RPBE on rescaled r2SCAN geometries predicts that an isolated 0.67 nm thick (110) slab of elemental rhodium (Rh) [Fm-3m] (5 atomic layers thick, top surface covered by an ordered hydrogen overlayer at 9.8 atoms nm⁻²) (remark: not checked against measurements) has an adsorption energy per H atom relative to ½ H<sub>2</sub> (negative = bound, no ZPE) of -0.28 eV.

RPBE on rescaled r2SCAN geometries predicts that an isolated 3.1 nm thick (111) slab of copper (Cu) [Fm-3m] (15 atomic layers thick, top surface covered by an ordered hydrogen overlayer at 9 atoms nm⁻²) (remark: not checked against measurements) has an adsorption energy per H atom relative to ½ H<sub>2</sub> (negative = bound, no ZPE) of -0.05 eV.

r²SCAN predicts that an isolated 3.04 nm thick (110) slab of nickel monoaluminide (NiAl) [Pm-3m] (15 atomic layers thick, top surface covered by an ordered hydrogen overlayer at 8.6 atoms nm⁻²) (remark: not checked against measurements) has an adsorption energy per H atom relative to ½ H<sub>2</sub> (negative = bound, no ZPE) of -0.39 eV.